Computed values

aluminium vanadate in I-4m2, (100) plane strained biaxially by +0.5%; GGA-PBE (remark: doubtful); hole effective mass (harmonic mean over directions): 1.969 m₀
SrPbZr2O6 in Pmm2; PBE+U (remark: doubtful); hole effective mass (harmonic mean over directions): 1.886 m₀
ZnCd3Te2Se2 in Pm, (001) plane strained biaxially by -0.75%; PBE+D4; hole effective mass (harmonic mean over directions): 0.160 m₀
LuYAl2O6 in R32, at 1.5 GPa; GGA-PBE; hole effective mass (harmonic mean over directions): 0.915 m₀
tin monoxide in Cmc21, at p = 2 GPa; rev-vdW-DF2; hole effective mass (harmonic mean over directions): 0.899 m₀
BiIn2GaSe6 in R3; GGA-PBEsol; hole effective mass (harmonic mean over directions): 0.567 m₀
MoWS3Se in Cm, (100) plane strained biaxially by +3%; PBE+D3(BJ) (remark: doubtful: the gap is so narrow that the bands may be inverted); hole effective mass (harmonic mean over directions): 0.616 m₀
Zn5PbS6 in P3m1; revPBE; hole effective mass (harmonic mean over directions): 0.566 m₀
SnAg2BaS4 in I222, sheared by +6.75% between the [100] and [010] axes; GGA-PBE; hole effective mass (harmonic mean over directions): 0.478 m₀; elastic strain energy: 5.505 meV per atom; shear component of the stress tensor: 0.996 GPa
galena (PbS) in Fm-3m, at 1 GPa; GGA-PBE; hole effective mass (harmonic mean over directions): 0.128 m₀; vs experiment: PbS (halite, Fm-3m) at ambient pressure: hole mass = 0.1 m_e (density-of-states)
MgZn2O3 in Imm2; RPBE; hole effective mass (harmonic mean over directions): 0.731 m₀
AlGa2N3 in P3m1, -1.5% [11-20] uniaxial strain; r2SCAN+D3(BJ); hole effective mass (harmonic mean over directions): 0.505 m₀; elastic strain energy: 2.640 meV per atom; uniaxial stress σ (positive in tension): -4.753 GPa
PZT 50/50 in Pmm2, (010) plane strained biaxially by +1.2%; LDA; hole effective mass (harmonic mean over directions): 0.480 m₀; elastic strain energy: 2.511 meV per atom; average in-plane normal stress (+ tensile, − compressive): 2.429 GPa
Ge2InSbTe5 in Cm; TASK; hole effective mass (harmonic mean over directions): 0.291 m₀
strontium hafnium sulfide in P3m1; GGA-PBE; hole effective mass (harmonic mean over directions): 0.687 m₀
demicheleite-(Br) (BiSBr) in Pnma, +3.6% uniaxial strain along [010]; r2SCAN+rVV10; hole effective mass (harmonic mean over directions): 1.044 m₀; elastic strain energy: 5.352 meV per atom; uniaxial stress σ (positive in tension): 1.703 GPa